DFT results

| Compound | Space group | System | Theory | Remark | Result |
|---|---|---|---|---|---|
| CdHgTe2 | Pm | In substituting for Hg (site 1 of 3), 1 in 6 | r²SCAN+SOC | doubtful: it includes the strain energy of another functional's geometry | substitution energy 0.1 eV |
| GaAl7Sb2As6 | Pmm2 | - | DFT-HSE06 | - | cell volume per atom 24 A^3/atom |
| Pt3TeS5 | - | ultrathin sheet | HSE03 | - | calculated largest spacing between adjacent energy levels near the Fermi level 1.673 eV; calculated gap between the highest occupied and lowest unoccupied levels 1.673 eV |
| Ba2Y2SbAs | Cmcm, orthorhombic | - | MACE-MPA-0 (machine-learned potential) | - | B_0 27 GPa |
| La8SbP3Te4 | R-3m, rhombohedral | neutral vacant P site, 32-atom cell, chemical potentials of the pure elements | DFT (LDA) | doubtful: it includes the strain energy of another functional's geometry | formation energy 4.2 eV |
| In6TeS3Se2 | Cm, monoclinic | ultrathin sheet, 2L | PBE0@PBE | doubtful | conduction band minimum below the vacuum level 4.2 eV |
| Zn8N4HF3 | C222 | - | DFT-PBEsol | doubtful: it relaxed to a cell whose proportions differ from the given one's by over 8% | enthalpy of mixing ΔH_mix from the I41/amd end members Zn2NF and Zn2NH -6.085 meV/atom |
| Mg3Se2Te | Cc, monoclinic | Te-site As, sublattice concentration 1/8 | SevenNet-l3i5 (machine-learned potential) | - | substitution energy 1.0 eV |
| Mg3Cd2ZnS6 | P3m1, trigonal | neutral vacant Zn site, 48-atom cell, chemical potentials of the pure elements | GAM | doubtful: it includes the strain energy of another functional's geometry | formation energy 4.2 eV |
| In2TeSe | P3m1, trigonal | - | r²SCAN+D3(BJ) | - | unit-cell edge length a 4.176 Å; lattice constant c 17.28 Å |
| Mg2CdS2Se(0 1 0) slab | Cmc2_1, orthorhombic | 10.7 Å slab | DFT-HSE06 | - | calculated smallest direct gap 3.367 eV |
| BaPdO3 | C2/m, monoclinic | - | DFT-r2SCAN | doubtful | electron effective mass m* 1.16 m₀ |
| YB(1 0 0) slab | Cmcm, orthorhombic | 8.8 Å slab | DFT-PBEsol | - | average DOS within approximately ±0.2 eV of the Fermi level 0.680 states/eV per atom |
| TiVZn4(1 1 0) slab | P4/mmm, tetragonal | 3.8 Å slab | DFT-r2SCAN | doubtful | surface energy γ 1.5 J/m^2 |
| Mg2PdAu6(0 1 0) slab | C2/m, monoclinic | 5.9 Å slab | r²SCAN+SOC | - | calculated band-gap energy 0.0 eV |
| HfZr2MoN4 | P3m1, trigonal | - | DFT-HSE06 | - | average DOS within approximately ±0.4 eV of the Fermi level 0.388 states/eV per atom |
| Ti2Si(10-10) slab | P-62m, hexagonal | 11.8 Å slab | GAM | doubtful: it includes the strain energy of another functional's geometry | surface energy γ 2.8 J/m^2 |
| Hf3RhCo2Al3 | P-62m, hexagonal | - | DFT (LDA) | doubtful: it includes the strain energy of another functional's geometry | formation energy from the elements -0.7 eV/atom |
| Pt4Cu | R-3m | (10-11) surface, 9.4 Å film | DFT-r2SCAN | - | surface energy γ 2.0 J/m^2 |
| SrFeRhAs2 | I-4m2, tetragonal | - | DFT (LDA) | doubtful: it includes the strain energy of another functional's geometry | formation energy from the elements -0.7 eV/atom |
| Ta5Mo3 | Pmm2, orthorhombic | neutral antisite Ta on the Mo sublattice (next to 4 Mo and 4 Ta), 32-atom supercell | r²SCAN+SOC | - | average DOS within approximately ±0.4 eV of the Fermi level 0.916 states/eV per atom |
| CuSi2P3 | Cm | - | SevenNet-l3i5 (machine-learned potential) | - | B_0 88 GPa |
| NbRh | Pmma, orthorhombic | - | r²SCAN+rVV10 | - | average DOS within approximately ±0.4 eV of the Fermi level 0.927 states/eV per atom |
| NbMo | P4/nmm | (100) surface, 6.8 Å film | HSEsol | - | work function 4.7 eV |
| TaCu5 | - | (101) slab, approximately 10 Å in thickness, {301}-oriented in the parent tetragonal frame, platinum in place of the outermost copper | DFT-r2SCAN | - | average DOS within approximately ±0.2 eV of the Fermi level 0.467 states/eV per atom |
| VPt2Pd6(1 0 0) slab | Fmmm, orthorhombic | 7.7 Å slab | DFT-r2SCAN | - | average DOS within approximately ±0.2 eV of the Fermi level 1.037 states/eV per atom |
| ScInGaN3 | C2, monoclinic | neutral O in an interstitial position, 36-atom cell, chemical potentials of the pure elements | DFT-PBEsol | - | formation energy 0.1 eV |
| CaRu4Ge6(0 0 1) slab | I-42m, tetragonal | 9.1 Å slab | DFT-PBEsol | - | surface energy γ 1.7 J/m^2 |
| Ba2AlTe4 | P2_1/m, monoclinic | neutral vacant Ba site (8-fold site), 28-atom supercell | DFT-HSE06 | doubtful: the cells may differ in a second way, such as a distortion that only some of them made, so their differences needn't come from the stated change | average DOS within approximately ±0.4 eV of the Fermi level 0.357 states/eV per atom |
| D0c Pt3Al | - | - | r²SCAN+rVV10 | - | average DOS within approximately ±0.4 eV of the Fermi level 0.479 states/eV per atom |
| Au4Si | C2221 | (100) surface, 11.7 Å film | DFT-HSE06 | - | calculated band-gap energy 0.0 eV |
| MgZn3SeTe3 | Cm | (010) surface, 4.3 Å film | BEEF-vdW | - | ionization energy 6.0 eV |